First-principles data

r²SCAN+rVV10 predicts that coherently strained Pd on Ta(100) (remark: this method missed its lab check on wetting; this method wrongly makes the bulk metal magnetic) has a per-atom energy of deposited monolayer 1 relative to the unstrained bulk metal (negative if the film wets the substrate) of -1.39 eV, an energy change per atom on transferring metal from its unstrained bulk to monolayer 2 of -0.29 eV, an energy change per atom on transferring metal from its unstrained bulk to monolayer 3 of 0.19 eV and a γ(1 ML/substrate) − γ(bare substrate), with μ_metal = E_bulk of -2.05 J m-2.
r²SCAN gives an O atom (neighbours Ga at 1.88 Å (which has 4 O), Ga at 1.89 Å (4 O), Ga at 2.30 Å (4 O); 5.26 Å from the defect) at an O vacancy holding one H (charge 0; as H on metal; the missing O was bonded to 1 Ga and 3 Zn; nearest metals Zn at 1.5 Å, Ga at 2.1 Å, Zn at 2.6 Å, Zn at 3.1 Å and Ga at 3.2 Å) in amorphous In-Ga-Zn-O (In:Ga:Zn = 1:3:6) (remark: not checked against measurements; a learned potential made the glass; this form is never the stable one in HSE06) an oxygen-17 isotropic hyperfine coupling (HFC) of -73.0 MHz, a principal ¹⁷O HFCC (smallest in magnitude) of -57.0 MHz, an intermediate-magnitude principal value of the ¹⁷O hyperfine tensor of -57.0 MHz and an oxygen-17 principal hyperfine parameter A of largest magnitude of -106 MHz.
r²SCAN gives Cu migration by the vacancy mechanism in wurtzite ZnO [P63mc] (path: the lowest for long-range travel within one plane, on Zn's site, paired with a vacancy of Zn, charge -2) (remark: a rival form or path lies close; the supercell may bias an open shell's anisotropy; not checked against measurements) a diffusion barrier at -1.5% volume change under isotropic (hydrostatic) strain of 1.012 eV, a diffusion barrier at +1.5% volume change under isotropic (hydrostatic) strain of 1.174 eV, an activation energy for migration under -2% biaxial strain in the (001) plane of 0.937 eV, an activation energy for migration under +2% biaxial strain in the (001) plane of 1.279 eV, a lowest migration barrier over all orientations with uniaxial stress along [100] giving -1% strain of 1.008 eV and a lowest migration barrier over all orientations with uniaxial stress along [100] giving +1% strain of 1.079 eV.
r²SCAN ΔSCF on r²SCAN+rVV10 geometries predicts that a Zr atom (in C9H24N3Zr; bonded to 3 N, and to 2 O of the surface) of the adsorbed product of the step O-H* + Zr(NEtMe)4 → O-Zr(NEtMe)3* + HNEtMe on α-cristobalite SiO₂(101) surface with 4.9 single silanol groups per nm² (θ = 0.61 nm⁻²) (remark: not checked against measurements; the product may have lower forms; less sure for a transition metal in a compound) has a core-level Zr 3d5/2 binding-energy shift (relative to Zr bonded to 4 N in gaseous Zr(NEtMe)4) of 0.88 eV, an initial-state part of the Zr 3d5/2 shift (relative to Zr bonded to 4 N in gaseous Zr(NEtMe)4) of 1.27 eV and a final-state (screening) part of the Zr 3d5/2 shift (relative to Zr bonded to 4 N in gaseous Zr(NEtMe)4) of -0.39 eV.
LAK on r²SCAN geometries gives an O atom (bonded to 2 In and 1 Ga; 3.09 Å from the defect) at an O vacancy holding one H (charge -1; as H on metal; the missing O was bonded to 3 In and 1 Ga; nearest metals In at 2.0 Å, Ga at 2.1 Å, In at 2.2 Å, In at 2.4 Å and Ga at 3.2 Å) in amorphous In-Ga oxide (In:Ga = 1:1) (remark: such values missed their lab check; a learned potential made the glass; it may ionize in a larger cell; metals trap two of the electrons, and in HSE06 such forms are almost never as stable as charge +1) a C_Q(¹⁷O) of 5.13 MHz.
HSE06 ΔSCF predicts that the mean line of the regular Si atoms inside the amorphous SiO2 in a stack of SiO2 on Si(001) under 1.5% biaxial tension (remark: one small model of the interface; includes this model's interface dipole) has a Si 2p XPS peak position in binding energy (Si VBM at zero, calibrated to one measured peak) of 103.50 eV.
ωB97M-V//ωB97X-D3(BJ) predicts that the gas-phase ligand exchange SiCl(CH3)3 + SiH2Cl2 → SiCl2(CH3)2 + SiH2ClCH3 has an Eckart transmission coefficient for the highest-energy transition state at 100 °C of 1, an Eckart transmission coefficient for the highest-energy transition state at 200 °C of 1, an Eckart transmission coefficient for the highest-energy transition state at 300 °C of 1 and an Eckart transmission coefficient for the highest-energy transition state at 400 °C of 1.
HSE06-D3(BJ)//r²SCAN+rVV10 predicts that the reaction Al* + 3 F* + 3 SiH4(g) → AlH3(g) + 3 SiH3F(g) at the added Al atom (originally bonded to 5 F) on α-AlF₃(011̄2) with an added AlF₃ monomer (1.92 nm^2 surface supercell) (remark: r2SCAN+rVV10 missed its lab check on which materials etch) has a ΔE_overall per atom removed of 5.01 eV.
r²SCAN gives the fcc Cu Σ13 (431)[1̄11] symmetric tilt grain boundary containing Al (replacing Cu at the most open boundary site, coverage of one solute atom per 0.98 nm²) (remark: this method missed its lab check) a dopant or impurity segregation energy, bulk Cu substitutional site as zero (negative if trapped) of -0.17 eV.
B2GP-PLYP-D3(BJ)//ωB97X-D3(BJ) predicts that gaseous RuCl2⁺ (quartet, cation of: ruthenium dichloride) has a ΔE_elec(sextet − quartet) of 0.09 eV.
HSE06 on r²SCAN geometries (VASP) predicts that substitutional Hf on the Si site at the (5,3) triple Shockley stacking fault on the (0001) plane in SiC (carborundum) [P6₃mc, #186] (4H, Zhdanov notation read toward the Si face, charge state 0, relative to the same defect on the bulk cubic site) (remark: not checked against measurements) has a site energy E_site in cubic (ABC) stacking at a distance of 0.9 Å from the central plane of the fault in the anion-face direction of 0.194 eV, a segregation energy in a hexagonally stacked layer 1.6 Å from the fault centre towards the cation face of 0.216 eV and a site energy ΔE in a cubic stacking environment, 4.1 Å from the centre of the planar defect towards the cation-terminated face of 0.013 eV.
r²SCAN with semicore states gives an O atom (bonded to 3 In at 2.03 to 2.08 Å) in amorphous In-Ga-Zn-O (In:Ga:Zn = 4:2:3) (pristine structure from quench run 1) (remark: such values missed their lab check; a learned potential made the glass) a C_Q(¹⁷O) of 4.36 MHz.
r²SCAN+rVV10 gives the band of the antisymmetric deformation of SiH3 bonded to Si (2 modes per cell) at the reacting site after the step Si2H6(g) → Si2H5* + H* (at two bonded surface atoms (bare Ge and bare Ge)) on otherwise H-terminated Ge(110) (supercell cross-section 1.4 nm²) (remark: the product may have lower forms) a position of the band's lowest-lying mode in the harmonic approximation of 938 1/cm and a maximum harmonic wavenumber among the band's modes of 951 1/cm.
RPBE on rescaled rev-vdW-DF2 geometries predicts that outward diffusion of O at the Nb(110) surface (1.6 O atoms/nm², from its most stable site 2.15 to 4.3 Å deep to that up to 2.15 Å deep) has an overall barrier height excluding zero-point energy of 1.38 eV.
PBEsol + Boltzmann transport with a constant mean free path gives Bi₃Sr₄ [I4̄3d, #220] (r2SCAN-relaxed structure) (remark: the same calculation in r2SCAN missed its lab check; without dispersion, so weakly bound layers or chains may lie too far apart) an effective carrier density derived from the magnitude of the averaged Hall coefficient at 295 K of 0.376 ×10²² cm⁻³ and a μ_H/λ at 295 K (mean free path λ in nm) of 4.06 cm2/V·s.
harmonic transition-state theory on r²SCAN+rVV10//rev-vdW-DF2 gives the decomposition of surface-bound CH₂NH to surface-bound CH₂N and hydrogen adatom on Mo(321) (remark: the same calculation in rev-vdW-DF2 missed its lab check on barriers) a log₁₀ of the forward rate constant k_f (s⁻¹) at 200 °C of 4.4, a log₁₀ of the forward rate constant k_f (s⁻¹) at 300 °C of 6.0, a log₁₀ of the forward rate constant k_f (s⁻¹) at 400 °C of 7.0, a lg(k_rev/s⁻¹) at 300 °C, site-normalised, unit coverages of -3.2 and a log10 of the reactive sticking coefficient at 300 °C of 0.0.